First-principles data

X1-lanthanum oxyorthosilicate, at 600 kelvin by r2SCAN meta-GGA -> frequency below which heat is carried (50%) 50 cm-1, frequency below which heat is carried (90%) 195 cm-1
ω-hafnium, at 300 kelvin by r2SCAN meta-GGA -> frequency below which heat is carried (50%) 93 cm-1, frequency below which heat is carried (90%) 122 cm-1
rhombohedral InGeSe in No. 166, at 600 kelvin by r2SCAN+rVV10 -> frequency below which heat is carried (50%) 46 cm-1, frequency below which heat is carried (90%) 96 cm-1
orthorhombic bismuth selenobromide in No. 62, at 300 kelvin by r2SCAN+rVV10 -> frequency below which heat is carried (50%) 24 cm-1, frequency below which heat is carried (90%) 79 cm-1
rhombohedral Al2SrSb2O7 in No. 155, at 600 kelvin by r2SCAN meta-GGA -> frequency below which heat is carried (50%) 49 cm-1, frequency below which heat is carried (90%) 162 cm-1
trigonal strontium magnesium copper phosphide Sr3Mg2Cu2P4 in No. 164, at 600 kelvin by r2SCAN meta-GGA -> frequency below which heat is carried (50%) 70 cm-1, frequency below which heat is carried (90%) 187 cm-1
D022 vanadium trialuminide, at 600 kelvin by r2SCAN meta-GGA -> frequency below which heat is carried (50%) 213 cm-1, frequency below which heat is carried (90%) 316 cm-1
orthorhombic calcium titanium oxide Ca2TiO4 in No. 62, at 300 kelvin by r2SCAN meta-GGA -> frequency below which heat is carried (50%) 71 cm-1, frequency below which heat is carried (90%) 171 cm-1
hexagonal samarium nickel gallium sulfide Sm3NiGaS7 in No. 173, at 600 kelvin by r2SCAN meta-GGA -> frequency below which heat is carried (50%) 35 cm-1, frequency below which heat is carried (90%) 87 cm-1
monoclinic InGeF7 in No. 4, at 300 kelvin by r2SCAN meta-GGA -> frequency below which heat is carried (50%) 61 cm-1, frequency below which heat is carried (90%) 331 cm-1
rhombohedral strontium dysprosium rhodium oxide Sr3DyRhO6 in No. 167, at 600 kelvin by r2SCAN meta-GGA -> frequency below which heat is carried (50%) 66 cm-1, frequency below which heat is carried (90%) 178 cm-1
rhombohedral nickel palladium oxide NiPdO3 in No. 148, at 300 kelvin by r2SCAN+U -> frequency below which heat is carried (50%) 88 cm-1, frequency below which heat is carried (90%) 166 cm-1
ilmenite sodium antimonate, at 300 kelvin by r2SCAN meta-GGA -> frequency below which heat is carried (50%) 75 cm-1, frequency below which heat is carried (90%) 165 cm-1
monoclinic CuCr3P4O16 in No. 6, at 300 kelvin by r2SCAN+U -> frequency below which heat is carried (50%) 71 cm-1, frequency below which heat is carried (90%) 152 cm-1
Ba2RhNbO6 in P63/mmc, at 600 K by r2SCAN meta-GGA -> frequency below which heat is carried (50%) 65 cm-1, frequency below which heat is carried (90%) 251 cm-1
L12 Rh3Nb, at 300 kelvin by r2SCAN meta-GGA -> frequency below which heat is carried (50%) 141 cm-1, frequency below which heat is carried (90%) 183 cm-1
ZnSnTeO6 in P321, at 300 K by r2SCAN meta-GGA -> frequency below which heat is carried (50%) 57 cm-1, frequency below which heat is carried (90%) 117 cm-1
trigonal bismuth platinum aluminum oxide BiPtAlO6 in No. 163, at 600 kelvin by r2SCAN meta-GGA -> frequency below which heat is carried (50%) 73 cm-1, frequency below which heat is carried (90%) 140 cm-1
X2-YSO, at 600 kelvin by r2SCAN meta-GGA -> frequency below which heat is carried (50%) 59 cm-1, frequency below which heat is carried (90%) 226 cm-1
tetragonal chromium tin iridium oxide CrSnIrO6 in No. 102, at 300 kelvin by r2SCAN+U -> frequency below which heat is carried (50%) 79 cm-1, frequency below which heat is carried (90%) 159 cm-1
triclinic manganese chromium oxide MnCrO3 in No. 2, at 600 kelvin by r2SCAN+U -> frequency below which heat is carried (50%) 102 cm-1, frequency below which heat is carried (90%) 264 cm-1
hexagonal V4Al23 intermetallic in No. 194, at 600 kelvin by r2SCAN meta-GGA -> frequency below which heat is carried (50%) 78 cm-1, frequency below which heat is carried (90%) 192 cm-1
monoclinic gold gallium selenide AuGaSe2 in No. 9, at 300 kelvin by r2SCAN+rVV10 -> frequency below which heat is carried (50%) 20 cm-1, frequency below which heat is carried (90%) 104 cm-1
orthorhombic PdSn4 intermetallic in No. 68, at 300 kelvin by r2SCAN meta-GGA -> frequency below which heat is carried (50%) 28 cm-1, frequency below which heat is carried (90%) 79 cm-1
gamma''-NbNi3 in I4/mmm, at 600 K by r2SCAN meta-GGA -> frequency below which heat is carried (50%) 141 cm-1, frequency below which heat is carried (90%) 206 cm-1
orthorhombic neodymium iron oxide Nd3FeO6 in No. 36, at 300 kelvin by r2SCAN+U -> frequency below which heat is carried (50%) 49 cm-1, frequency below which heat is carried (90%) 137 cm-1
tetragonal lithium hexafluorostannate in No. 136, at 300 kelvin by r2SCAN meta-GGA -> frequency below which heat is carried (50%) 66 cm-1, frequency below which heat is carried (90%) 214 cm-1
CCTO (calcium copper titanate), at 600 kelvin by r2SCAN meta-GGA -> frequency below which heat is carried (50%) 107 cm-1, frequency below which heat is carried (90%) 312 cm-1
calcium-ferrite-type CaCr2O4, at 300 kelvin by r2SCAN+U -> frequency below which heat is carried (50%) 115 cm-1, frequency below which heat is carried (90%) 261 cm-1
β-Ga2O3 in C2/m, at 300 K by r2SCAN meta-GGA -> frequency below which heat is carried (50%) 79 cm-1, frequency below which heat is carried (90%) 220 cm-1
rhombohedral thallium thulium telluride TlTmTe2 in No. 166, at 300 kelvin by r2SCAN+rVV10 -> frequency below which heat is carried (50%) 29 cm-1, frequency below which heat is carried (90%) 105 cm-1
hexagonal calcium hexaaluminate in No. 186, at 300 kelvin by r2SCAN meta-GGA -> frequency below which heat is carried (50%) 219 cm-1, frequency below which heat is carried (90%) 485 cm-1